| crystal | system | theory | remark | energy of the +1/0 charge transition level above the valence-band maximum of germanium [eV] |
|---|---|---|---|---|
| near-interface Ge dangling bond backed by three Ge, GeO2 on Ge(001), model 2 | depth in Ge = 0.0 Å, relative to interface 2 | hybrid DFT (HSE06) | one site in one model; one charge is only metastable; this method failed its lab check on Si and SiC | -0.37 |